First-principles data

## TiMo5 (P-3m1)
DFT-PBEsol results
remark: doubtful
density of electronic states g(E) within roughly 0.2 eV on either side of the Fermi level: 0.504 states/eV per atom

## IrPdCuAl (F-43m, #216)
SOGGA11 results
density of electronic states g(E) within roughly 0.2 eV on either side of the Fermi level: 0.397 states/eV per atom
mean Fermi speed: 5.200 10⁵ m/s

## HfIrGe (P-6m2, #187)
optB88-vdW results
density of electronic states g(E) within roughly 0.2 eV on either side of the Fermi level: 0.666 states/eV per atom
mean Fermi speed: 4.206 10⁵ m/s

## Cu2Ni (Cmcm)
BEEF-vdW results
density of electronic states g(E) within roughly 0.2 eV on either side of the Fermi level: 0.483 states/eV per atom

## LaSc2NO2 (P-3m1)
DFT-PBEsol results
density of electronic states g(E) within roughly 0.2 eV on either side of the Fermi level: 0.227 states/eV per atom
Voigt–Reuss–Hill shear modulus: 126.8 GPa
Hill-averaged Young's modulus: 307.1 GPa
c11: 348.1 GPa
c12: 78.31 GPa
c13: 105.2 GPa

## ScHfN2 (P4/mmm, #123)
vdW-DF-cx results
density of electronic states g(E) within roughly 0.2 eV on either side of the Fermi level: 0.216 states/eV per atom
mean Fermi speed: 9.226 10⁵ m/s

## PtAuAl2 (Fm-3m), on the lattice of PtPdAl2
MS2 results
density of electronic states g(E) within roughly 0.2 eV on either side of the Fermi level: 0.224 states/eV per atom
mean Fermi speed: 11.99 10⁵ m/s

## In2Te (Cmcm, #63), +2% biaxial strain in (100), no Poisson relaxation
DFT-HSE06 results
density of electronic states g(E) within roughly 0.2 eV on either side of the Fermi level: 0.277 states/eV per atom
total energy per atom referenced to zero strain: 3.723 meV per atom
average in-plane stress (tensile positive): 0.939 GPa

## TaRh2Ru (P4/mmm, #123)
DFT-r2SCAN results
density of electronic states g(E) within roughly 0.2 eV on either side of the Fermi level: 0.735 states/eV per atom
mean Fermi speed: 4.896 10⁵ m/s
ħω_p (directional average): 6.234 eV
bare in-plane plasma frequency ω_p,ab: 5.986 eV
c-axis Drude plasma frequency: 6.702 eV
mean ρ_0 × λ over crystal directions: 7.497 10⁻¹⁶ Ω m²

## Zr2ReRh (P4/mmm, #123)
DFT-HSE06 results
density of electronic states g(E) within roughly 0.2 eV on either side of the Fermi level: 0.254 states/eV per atom
Voigt–Reuss–Hill shear modulus: 82.23 GPa
Hill-averaged Young's modulus: 216.0 GPa
c11: 339.1 GPa
c12: 139.5 GPa
c13: 110.1 GPa

## WPtCu (P4/nmm)
GAM results
density of electronic states g(E) within roughly 0.2 eV on either side of the Fermi level: 0.409 states/eV per atom

## ZrTiCu4In2 (P4/mmm, #123)
DFT-HSE06 results
density of electronic states g(E) within roughly 0.2 eV on either side of the Fermi level: 0.359 states/eV per atom
Voigt–Reuss–Hill shear modulus: 62.61 GPa
Hill-averaged Young's modulus: 160.8 GPa
c11: 225.0 GPa
c12: 49.82 GPa
c13: 99.56 GPa